Simulation summary

An Al atom (bonded to 5 O at 1.81 to 1.92 Å; 2.3 Å from the defect's centre; 4.4 Å into the amorphous Al2O3 from the interface at the Ga face (0001) of GaN) at interstitial H (charge +1; 5.3 Å into the amorphous Al2O3 from the interface at the N face (000-1) of GaN) in a stack of Al2O3-covered GaN(0001) was studied in r2SCAN ΔSCF on HSE06 geometries (remark: atoms' shifts narrowly missed their lab check; one small model of the interface; the glass has partly ordered; includes a wider rearrangement of the stack; the frozen core made Al's shifts 12% off in test molecules), where its core-level Al 2p binding-energy shift (relative to the same atom without the defect) equals 0.15 eV.
Within r2SCAN with a full core hole, a hydroxyl's O at interstitial H (charge +1) in amorphous In-Ga-Zn-O (In:Ga:Zn = 4:1:1) (remark: such values missed their lab check; a learned potential made the glass; some sites aren't minima in HSE06; some sites include a lasting rearrangement of the glass) is found to have an onset of the O K-edge absorption (where the cross-section reaches 0.25 Mb, with 1 eV broadening, calibrated to ZnO's measured peak, mean over the 6 sites where it's bonded to 2 In and 1 Zn) of 533.23 eV, an onset of the O K-edge absorption (where the cross-section reaches 0.25 Mb, with 1 eV broadening, calibrated to ZnO's measured peak, mean over the 11 sites where it's bonded to 3 In) of 533.18 eV, a centroid of the O K-edge absorption (over 528 to 548 eV, with 1 eV broadening, calibrated to ZnO's measured peak, mean over 30 sites) of 539.32 eV, a centroid of the O K-edge absorption (over 528 to 548 eV, with 1 eV broadening, calibrated to ZnO's measured peak, lowest of 30 sites) of 538.73 eV, a centroid of the O K-edge absorption (over 528 to 548 eV, with 1 eV broadening, calibrated to ZnO's measured peak, highest of 30 sites) of 539.90 eV and a scatter (1σ) of the centroid of the O K-edge absorption (over 30 sites) of 0.28 eV.
The etch step (*Si)SiF3 + H2O(g) → *SiH + SiF3(OH)(g) (H2O breaking the last Si-Si back bond; once the site has reacted with 2 F2) on fluorine-terminated silicon (110) with one Si-F bond per top-layer atom (1.25 nm² cell) was studied in r2SCAN+rVV10 (remark: not checked against measurements; may include the relief of strain in an etched pit), where its reaction energy (from the separated reactants to the separated products) equals -2.12 eV, its reaction energy (from the separated reactants to the adsorbed products, before desorption) equals -2.58 eV and its desorption energy of the gaseous product equals 0.46 eV.
Within HSE06, Hf-site W next to Hf-site Ga in HZO (No. 7) (polar orthorhombic phase, Hf and Zr in alternate (001) planes, charge -1, spin 1, about C1 symmetry, nucleus: Hf with 7 O at 2.04 to 2.26 Å, 3.53 Å from the atom with the most spin) (remark: hardly checked against measurements for such a metal; the isotropic part lacks core polarization) is found to have an isotropic ¹⁷⁷Hf hyperfine coupling a of 4.39 MHz and an axial ¹⁷⁷Hf hyperfine coupling b (A∥ = a + 2b) of 0.26 MHz.
the reaction AlH3(N(CH3)3)* → AlH3* + N(CH3)3* on Ir(111) precovered with 1.9 hfac per nm² (1.61 nm² cell, hfac: hexafluoroacetylacetonate) was studied in harmonic transition-state theory on optB88-vdW//rev-vdW-DF2 (remark: the same calculation in rev-vdW-DF2 missed its lab check on clean surfaces' barriers; the barrier may be too high, as the path starts above the reactants' lowest state; only an estimate, as no saddle converged; may be too fast, as any rise to the separated fragments isn't counted; further bonds break past the saddle), where its log10 of the reaction probability per collision from the gas (300 °C, if the layer doesn't block it) equals 0.0.
An O atom (bonded to 2 Ga and 1 Zn; 3.20 Å from the defect) at interstitial H (charge +1; as a hydroxyl; nearest metals Ga at 2.3 Å, Zn at 2.4 Å, Ga at 2.4 Å, Ga at 2.6 Å and Zn at 2.7 Å) in non-crystalline Ga-Zn oxide of metal composition Ga:Zn = 1:2 was studied in r2SCAN (remark: such values missed their lab check; a learned potential made the glass), where its quadrupole coupling C_Q of ¹⁷O equals 5.33 MHz and its field-gradient asymmetry η equals 0.31.
Within r2SCAN, Al on Ga's site next to Zn on Ga's site in wurtzite GaN (P63mc) (charge -1) (remark: such values missed their lab check, which had only other elements) is found to have an initial-state Ga 2p binding-energy shift from the perfect crystal (mean over 4 atoms 2.7 Å from the defect's centre) of -0.47 eV, an initial-state Ga 2p binding-energy shift from the perfect crystal (one atom 3.5 Å from the defect's centre) of -0.27 eV, an initial-state Ga 2p binding-energy shift from the perfect crystal (one atom 3.6 Å from the defect's centre) of -0.47 eV and an initial-state Ga 2p binding-energy shift from the perfect crystal (one atom 4.2 Å from the defect's centre) of -0.25 eV.
Within r2SCAN, Ga substituting for Si at the Si core of an intrinsic (vacancy-type) Frank partial in silicon carbide (No. 186) (4H polytype, Burgers vector 1/4[0001], line along ⟨11-20⟩, fault plane (0001), lowest core structure found, one defect per 12.3 Å of line) is found to have a distance from Ga to its nearest atom (at the core, charge 0) of 1.98 Å, a Löwdin charge of Ga (at the core, charge 0) of 0.59 e, a distance of its best site from the core's centre (charge 0) of 2.4 Å and an excess Voronoi volume of its best site in the clean core (charge 0) of 13.7 %.
Interstitial H in zinc-blende CdTe (F-43m) (charge +1) was studied in r2SCAN, where its Bader charge of Te (one atom 1.7 Å from the defect's centre) equals -0.09 e, its Bader charge of Cd (one atom 2.4 Å from the defect's centre) equals 0.57 e, its Bader charge of Cd (mean over 3 atoms 3.7 Å from the defect's centre) equals 0.59 e, its Bader charge of Te (mean over 3 atoms 3.8 Å from the defect's centre) equals -0.58 e, its Bader charge of Te (mean over 6 atoms 4.8 Å from the defect's centre) equals -0.59 e and its Bader charge of Cd (one atom 4.9 Å from the defect's centre) equals 0.60 e.
Within ωB97X-D3(BJ), the gas-phase protonolysis TS for B(CH3)3 + CH3SH → B(CH3)2(SCH3) + CH4 (singlet path) is found to have a B-C distance (breaking bond) of 1.77 Å, a B-C Mayer bond order (breaking bond) of 0.79, a H-S distance (breaking bond) of 1.61 Å, a H-S Mayer bond order (breaking bond) of 0.46, a B-S distance (forming bond) of 2.06 Å and a B-S Mayer bond order (forming bond) of 0.73.
Within r2SCAN ΔSCF on r2SCAN+rVV10 geometries, an O atom (in C3NiO3; bonded to C; one of 3 alike) of the adsorbed product of the step Ni(CO)4 → Ni(CO)3* + CO on hydroxylated (-111) face of monoclinic-phase HfO2 bearing 2.3 terminal and 2.3 bridging OH groups per square nanometer (coverage 0.76 per nm²) (remark: not checked against measurements; the product may have lower forms) is found to have an initial-state part of the O 1s shift (relative to O bonded to C in gaseous Ni(CO)4) of -0.42 eV.
A C atom (in a molecule with no bond to the surface; bonded to N and 2 C) of intact adsorbed aniline on Ru(0001)-(1×1)-H with H in all fcc hollows (coverage 0.99 per nm²) was studied in r2SCAN ΔSCF on r2SCAN+rVV10 geometries (remark: not checked against measurements; a charge-transfer final state, so the main line may lie higher), where its core-level C 1s binding-energy shift (relative to C bonded to N and 2 C in gaseous aniline, after adding the adsorbate-free surface's work function) equals -1.06 eV and its final-state (screening) part of the C 1s shift (relative to C bonded to N and 2 C in gaseous aniline, after adding the adsorbate-free surface's work function) equals -1.85 eV.
Within PBEsol on r2SCAN geometries, Ta-site Hf in Ta4N5 (No. 87) (rich limits set by the pure elements or spontaneous vacancies, ignoring other compounds) (remark: not checked against measurements) is found to have a solution energy (Ta-rich, Hf from bulk Hf) of -1.20 eV and a solution energy (N-rich, Hf from bulk Hf) of -4.03 eV.
Within ωB97X-D3(BJ), gaseous W(CO)4(py)⁻ (doublet, anion of: tetracarbonyl(pyridine)tungsten) is found to have a zero-point energy of 3.304 eV.
Within HSE06, Ag on Mg's site in MgO (Fm-3m) (net spin 2 μB at charge +1 and 1 μB at charge 0) (remark: such energies were too low in their lab check) is found to have a vertical emission energy if radiative (electron capture at charge +1) of 3.71 eV, a vertical photoionization energy (electron release from charge 0) of 5.97 eV, a vertical emission energy if radiative (hole capture at charge 0) of 0.57 eV and a vertical photoionization energy (hole release from charge +1) of 2.83 eV.
Within PBEsol, diffusion of Th along the Ir(111)–TaN(0001) coincidence boundary, with N-terminated WC-type TaN (matched at 16:13 surface cells, rotated by 13.9°, TaN strained by 2.7% and 2.7%) (remark: the same calculation in r2SCAN missed its lab check; an idealized interface) is found to have an energy of the substitutional Th above the most stable state of Th there of 0.39 eV, an energy of the pair of substitutional Th and a vacancy on Ir sites above the most stable state of Th there of 0.00 eV and an energy of the Th interstitial or interstitialcy above the most stable state of Th there of 0.65 eV.